Calculations on a neutral Ru vacancy (VRu) (site 1 of 3) in Al4Ru5Ti (P4/mmm, No. 123) (40 atoms per supercell) with r2SCAN+SOC (remark: doubtful) yield a N(E) within ~0.4 eV of EF of 0.591 states/eV per atom.